Calculated properties

W2Co3PtNi2 (Pmm2) | DFT-PBEsol | average volume per atom 12.0 Å^3/atom
Zr4MoGa3 (I4/mcm) | HSE12s | average volume per atom 18.7 Å^3/atom
Ti4RuAu (P4/mmm) | rMS-RPBEl | heat of formation -0.48 eV atom⁻¹
TlAgMnSnBr6 (R3) | DSH | magnetic moment per atom 0.50 μB per atom
TaCoNiTi (F-43m) | DFT-PBEsol | average volume per atom 13.5 Å^3/atom
HgMg3S3Te (P3m1) | HSEsol | theoretical smallest direct gap 0.844 eV
Pd6Te (R-3m) | mBEEF | N(E) within ~0.2 eV of E_F 0.601 states/eV per atom
EuPdRuGe2 (I-4m2) | MACE-MPA-0 (machine-learned potential) | G_VRH 40.21 GPa | Young's modulus (Voigt–Reuss–Hill average) 104.6 GPa | c11 129.1 GPa | c12 64.47 GPa | c13 70.61 GPa | c33 118.3 GPa